monoclinic PdSc₃Ge₃(0 0 1) surface in C2/m, no. 12, 12.3 Å thick film
functional: optPBE-vdW
calculated band gap E_g: 0.00 eV

hexagonal SnO₂ in P6₃22, no. 182
functional: HSE
calculated band gap E_g: 3.93 eV
measured: SnO2 (phase not stated): band gap = 3.5 eV (before swift heavy ion irradiation)

tetragonal Zn₄BeS₅(1 0 0) surface in I4̄m2, no. 119, 3.7 Å thick film
functional: sX-LDA
calculated band gap E_g: 3.77 eV

Ni2Se3 in R-3c, (10-11) surface, 10.0 Å film
functional: HSE
calculated band gap E_g: 0.00 eV

orthorhombic RbH₂OF in Pnma, no. 62
functional: BLYP
calculated band gap E_g: 5.55 eV

triclinic Au₃LaAs₂(0 1 0) surface in P1̄, no. 2, 14.1 Å thick film
functional: HSEsol
calculated band gap E_g: 0.00 eV

TlF, (010)-oriented slab, approx. thickness 9 Å, Cs instead of the outermost Tl
functional: HSEsol
calculated band gap E_g: 4.33 eV

orthorhombic Cu₂La₂SrBaS₆ in Amm2, no. 38
functional: WC
calculated band gap E_g: 1.32 eV

AlBNP in P3m1, (11-20) surface, 4.7 Å film
functional: TPSS
calculated band gap E_g: 1.51 eV

CsK2NaAu2As2 in Pm
functional: GGA-PBEsol
calculated band gap E_g: 0.56 eV

orthorhombic Ru₂BaO₆ in Pbam, no. 55
functional: HSE
calculated band gap E_g: 0.00 eV

AgPtY, (010)-oriented slab, slab thickness of about 14 Å, indexed in the ordered cell, Y atoms nearest the surface replaced with Lu
functional: r²SCAN
calculated band gap E_g: 0.00 eV